Calculated properties

| Formula | System | Functional | Remark | Result |
|---|---|---|---|---|
| bare W(110) | reaction [C6H5O]* + MoCl5 → Cl* + [C6H5O]MoCl4* at a full inhibitor layer of phenol (bound by phenol → C6H5O* + ½ H2; 2.7 per nm²), 1.48 nm² cell | r2SCAN+rVV10 | not checked against measurements | transition-state energy (relative to the separated reactants) -2.22 eV; reaction energy (from the separated reactants to the adsorbed products) -3.68 eV |
| amorphous SiO2 with 4.1 OH per nm² | reaction O-[C3H9Si]* + Mn(iPr-amd)2 → O-Mn(iPr-amd)* + [C3H9Si]iPr-amd (Mn(iPr-amd)2 = bis(N,N'-diisopropylacetamidinato)manganese) at a full inhibitor layer of (dimethylamino)trimethylsilane (bound by SiMe3(NMe2) + H* → SiC3H9* + C2H7N; 2.8 per nm²), less one molecule per cell,, 1.45 nm² cell | rev-vdW-DF2//r2SCAN+rVV10 | not checked against measurements; a higher saddle may lie on the way; an unconfirmed saddle; one patch of a glass that a learned potential made; the slab has a lower form | transition-state energy (relative to the separated reactants) 2.25 eV |
| OH-terminated wurtzite ZnO(0001) with a bridging hydroxyl density of 5.6 nm⁻² | reaction Hf(NMe2)4 → Hf(NMe2)3* + NMe2* (Hf(NMe2)4 = tetrakis(dimethylamido)hafnium) at a full inhibitor layer of (dimethylamino)trimethylsilane (bound by SiMe3(NMe2) + H* → SiC3H9* + C2H7N; 2.8 per nm²), 1.44 nm² of surface per supercell | optB88-vdW//r2SCAN+rVV10 | not checked against measurements; an unconfirmed saddle; the polar slab has an unscreened field | transition-state energy (relative to the separated reactants) 1.81 eV; activation barrier (from the adsorbed state) 2.57 eV; shift of the transition-state energy by the inhibitor (inhibited less uninhibited surface, each at its best site) 4.70 eV |
| Ru(0001) with O adatoms occupying 25% of the hcp hollow sites in a (2×2) array | reaction HfCl4 → HfCl3* + Cl* at a full inhibitor layer of aniline (bound by aniline → C6H6N* + ½ H2; 4.0 per nm²), less one molecule per cell,, 1.76 nm² of surface per supercell | rev-vdW-DF2//r2SCAN+rVV10 | not checked against measurements; from a constrained structure, not a true saddle | transition-state energy (relative to the separated reactants) -1.68 eV; activation barrier (from the adsorbed state) 0.09 eV; shift of the transition-state energy by the inhibitor (inhibited less uninhibited surface, each at its best site) 0.22 eV |